Computed values

We ran DFT-r2SCAN on Na2HPO3 [P21/c] (remark: without LO-TO splitting) and found that its ω<sub>max</sub>(Γ) is 2431 cm⁻¹. We ran DFT-r2SCAN on CaCuScSeS<sub>2</sub> [Cmcm] (remark: without LO-TO splitting) and found that its ω<sub>max</sub>(Γ) is 320 cm⁻¹. We ran r2SCAN+U on Sr<sub>2</sub>CoSbO<sub>6</sub> [C2/m] (remark: without LO-TO splitting) and found that its ω<sub>max</sub>(Γ) is 761 cm⁻¹. We ran DFT-r2SCAN on stannite Cu2CdSnS4 [I-42m] (remark: without LO-TO splitting) and found that its ω<sub>max</sub>(Γ) is 346 cm⁻¹. We ran r2SCAN+rVV10 on ordered BaAgAs<sub>0.5</sub>P<sub>0.5</sub> [P-6m2] (remark: without LO-TO splitting) and found that its ω<sub>max</sub>(Γ) is 203 cm⁻¹. We ran DFT-r2SCAN on Ti2C [Fd-3m] (remark: without LO-TO splitting) and found that its ω<sub>max</sub>(Γ) is 721 cm⁻¹. We ran r2SCAN+U on LiVP2O7 [P21] (remark: without LO-TO splitting) and found that its ω<sub>max</sub>(Γ) is 1225 cm⁻¹. When ordered In<sub>0.5</sub>Ga<sub>0.5</sub>As [I-42d] is calculated with r2SCAN+rVV10 (remark: without LO-TO splitting), the ω<sub>max</sub>(Γ) is 262 cm⁻¹. When BaAu<sub>2</sub>F<sub>8</sub> [I-4] is calculated with DFT-r2SCAN (remark: without LO-TO splitting), the ω<sub>max</sub>(Γ) is 622 cm⁻¹. We ran DFT-r2SCAN on KCd<sub>4</sub>P<sub>3</sub> [R-3m] (remark: without LO-TO splitting) and found that its ω<sub>max</sub>(Γ) is 270 cm⁻¹. When InSe<sub>3</sub> [P1] is calculated with r2SCAN+rVV10 (remark: without LO-TO splitting), the ω<sub>max</sub>(Γ) is 237 cm⁻¹. When LaCuMgS<sub>3</sub> [P2<sub>1</sub>/m] is calculated with DFT-r2SCAN (remark: without LO-TO splitting), the ω<sub>max</sub>(Γ) is 312 cm⁻¹.